Task: estimate the r2SCAN meta-GGA result for LiHfS2 (R3m).
Answer: volume per atom 18 Å³ per atom